DFT results

DFT-r2SCAN run on Cd2OSe in I-42d, (110) surface plane, 5.9-Å-thick slab finished: CBM depth below vacuum = 4.3 eV